[DFT-HSE06] monoclinic ZnAs2: theoretical band gap = 0.9 eV; vs experiment: band gap 0.9 eV (298 K)